Simulation summary

Q: What does r²SCAN give for a La3CuO6(001) slab (P2/m) (top layer half a plane of LaO2, then La, from the bulk band edges)?
A: The ionization energy is 5.28 eV.

Q: What does HSE06 give for a CsH3P2O6(011) slab (P-1) (top layer 2 H, then half a plane of O and O, from the bulk band edges)?
A: The ionization energy is 7.10 eV.